Calculated properties

HSE06@PBE predicts that orthorhombic Sr2BiNbO6 (Pmm2) has a calculated band gap of 2.75 eV.
PBEsol gives BaAlSiH (P3m1) (-2.4% biaxial strain in the (0001) plane, other dimensions held) an energy relative to the unstrained cell of 13.20 meV/atom and a mean in-plane stress, positive in tension of -4.589 GPa.
PBE predicts that trigonal Cs2MnNiI6 (P-3m1) (-2.4% [1-100] uniaxial strain) has a mean transverse strain of 0.595 %.
PBE gives hexagonal NiCuIn (P6_3/mmc) a lattice constant a of 4.364 Å, a lattice constant c of 5.364 Å, a density of 8.901 g/cm³ and a mean distance to the nearest neighbour of 2.573 Å.